Calculated properties

Task: estimate the r²SCAN result for Y<sub>5</sub>In<sub>2</sub>As in Ama2.
Answer: crystallographic density D<sub>x</sub> 5.61 g/cm³, energy relative to the most stable decomposition products 42 meV per atom, cohesive energy E<sub>c</sub> 4.32 eV/atom and density of states at the Fermi level 0.47 per eV per atom